monoclinic NaBa2YTe4 (P2/m, monoclinic) / r²SCAN+rVV10 / distance to the next valence band: 0.00 eV
monoclinic CsAuSiSe3 (C2/m, monoclinic) / r²SCAN+rVV10 / distance to the next valence band: 0.14 eV
C14H11Br2Cu2N5 (P-1) / r²SCAN+rVV10 / distance to the next valence band: 0.00 eV
monoclinic CsLiYCl5 (C2/c, monoclinic) / r²SCAN+rVV10 / distance to the next valence band: 0.00 eV
cubic ordered RbMg0.25Cd0.75Cl3 (Im-3m, cubic) / r²SCAN+rVV10 / distance to the next valence band: 0.15 eV
triclinic C10H14Cl6N4Sn (P-1, triclinic) / r²SCAN+rVV10 / distance to the next valence band: 0.01 eV
K2SiSeS2 (C2/m) / r²SCAN+rVV10 / distance to the next valence band: 0.07 eV
monoclinic C8H4Cl2N2 (C2/c, monoclinic) / r²SCAN+rVV10 / distance to the next valence band: 0.00 eV
BaTh2S5 (P21/c) / r²SCAN+rVV10 / distance to the next valence band: 0.05 eV
monoclinic Na5TaO5 (C2/c, monoclinic) / r2SCAN / distance to the next valence band: 0.00 eV
monoclinic BaZrSiO5 (C2/c, monoclinic) / r2SCAN / distance to the next valence band: 0.00 eV
orthorhombic C7H14Br2O3 (Pmn21, orthorhombic) / r²SCAN+rVV10 / distance to the next valence band: 0.00 eV
rhombohedral CaIn2SnO6 (R3, rhombohedral) / r2SCAN / distance to the next valence band: 0.01 eV
monoclinic SrAu2(SO4)4 (C2/c, monoclinic) / r2SCAN / distance to the next valence band: 0.00 eV
orthorhombic Fr2PtSe2 (Immm, orthorhombic) / r²SCAN+rVV10 / distance to the next valence band: 0.85 eV
trigonal RbZnScCl6 (P-31c, trigonal) / r²SCAN+rVV10 / distance to the next valence band: 0.00 eV
LuHPo (P-6m2) / r2SCAN / distance to the next valence band: 0.15 eV
CdRhIO6 (P-31c) / r2SCAN / distance to the next valence band: 0.00 eV
orthorhombic Fr2PdSe2 (Immm, orthorhombic) / r²SCAN+rVV10 / distance to the next valence band: 0.41 eV
Cs2RbCdH5 (I4/mcm) / r2SCAN / distance to the next valence band: 0.81 eV
monoclinic Na2ScInS4 (P2/m, monoclinic) / r2SCAN / distance to the next valence band: 0.00 eV
tetragonal FrK3H4 (I4/mmm, tetragonal) / r²SCAN+rVV10 / distance to the next valence band: 0.08 eV
triclinic C4H9N4Sb (P-1, triclinic) / r²SCAN+rVV10 / distance to the next valence band: 0.03 eV
Hg2Te2O7 (C2/c) / r2SCAN / distance to the next valence band: 0.00 eV
triclinic C17H13ClFNO3 (P-1, triclinic) / r²SCAN+rVV10 / distance to the next valence band: 0.17 eV
trigonal K3Mg2HgF9 (P-3m1, trigonal) / r2SCAN / distance to the next valence band: 0.00 eV
Tl2CuRhBr6 (Fm-3m) / r²SCAN+rVV10 / distance to the next valence band: 0.00 eV
tetragonal strontium hydride chloride (P4/nmm, tetragonal) / r2SCAN / distance to the next valence band: 0.23 eV
triclinic C34H35N3O2 (P1, triclinic) / r²SCAN+rVV10 / distance to the next valence band: 0.16 eV
rhombohedral PmAlH6 (R-3m, rhombohedral) / r2SCAN / distance to the next valence band: 0.03 eV
triclinic C12H14N2OS (P-1, triclinic) / r²SCAN+rVV10 / distance to the next valence band: 0.14 eV
monoclinic La3AuO6 (P2/m, monoclinic) / r2SCAN / distance to the next valence band: 0.15 eV